formula	system	functional	remark	size of the quadrupole coupling C_Q of ¹¹⁵In (mean over 7 sites where that is In) [MHz]	size of the quadrupole coupling C_Q of ¹¹⁵In (lowest of 7 sites where that is In) [MHz]	size of the quadrupole coupling C_Q of ¹¹⁵In (highest of 7 sites where that is In) [MHz]	scatter (1σ) of the size of the quadrupole coupling C_Q of ¹¹⁵In (over 7 sites where that is In) [MHz]	size of the quadrupole coupling C_Q of ¹¹⁵In (mean over the 4 sites where it's bonded to 4 O and 1 H) [MHz]	size of the quadrupole coupling C_Q of ¹¹⁵In (mean over the 3 sites where it's bonded to 5 O and 1 H) [MHz]
a-In–Ga–Zn–O with cation ratio In:Ga:Zn = 2:1:3	nearest metal to an H on metal at an O vacancy holding one H (charge +1)	HSE06 on r2SCAN geometries	such values missed their lab check, which had only other elements; a learned potential made the glass; some sites include a lasting rearrangement of the glass	232	107	434	105	295	148